Compound	System	Functional	Remark	Mean effective coordination number of Y	Mean bond length of Y [Å]	Mean Bader charge of Y [e]	Shortest distance from Y to Y [Å]	Shortest distance from Y to O vacancy [Å]	Mean change in the bond vectors far from the dopants [Å]
freestanding ZrO2 membrane with (001) faces and 6 cation layers, derived from the monoclinic P21/c polymorph	2 Y_Zr and 1 V_O in a bare 2×1 cell of 54 Å², dopants in the first subsurface cation layer	r2SCAN+rVV10	not checked against measurements; includes a lasting rearrangement of the host	5.95	2.288	2.25	4.85	2.09	0.02